rSCAN gives SiGe (space group P63/mmc) a DOS within ~0.2 eV of E_F of 0.341 states/eV per atom and a relative energy vs. the Imm2 polymorph of 458.3 meV atom⁻¹. PBE gives rock-salt mercuric sulfide (space group Fm-3m, no. 225) (under 6 GPa) a DOS within ~0.2 eV of E_F of 0.417 states/eV per atom and a mean magnitude of the group velocity on the Fermi surface of 5.559 10⁵ m/s. PBEsol predicts that Sr2AlNbO6 (space group P4/mmm) (-2% biaxial strain in the (100) plane) (remark: doubtful) has a conduction-band effective mass of 0.39 m_0. HSEsol gives SnSi9 (space group I-4m2) a theoretical band-gap energy of 0.78 eV. PET-OMat-S (machine-learned potential) gives hexagonal InGaAlSb3 (space group P6_3mc, no. 186) a C44 of 19.71 GPa, a Hill-averaged Poisson ratio of 0.270, an empirical-model Hv of 3.492 GPa, a longitudinal sound velocity v_l (polycrystalline) of 3.849 km/s, a speed of sound (shear waves, polycrystal) of 2.161 km/s and an elastic Debye temperature θ_D of 225.0 K. PBE gives orthorhombic VW3 (space group Cmmm, no. 65) a DOS within ~0.2 eV of E_F of 0.487 states/eV per atom. PBEsol predicts that hexagonal ScCoO3 (space group P6_3/mmc, no. 194) (under 3 GPa) has a DOS within ~0.2 eV of E_F of 0.500 states/eV per atom, a DOS spin polarization near E_F of -78.06 %, a maximum local spin moment of 1.312 Bohr magnetons and an enthalpy relative to the P4mm phase of -309.0 meV atom⁻¹. r²SCAN+D3(BJ) predicts that orthorhombic ordered W0.25Mo0.75S2 (space group Imm2, no. 44) (-1% uniaxial strain parallel to [001]) has a cell volume per atom of 17.8 Å³/atom.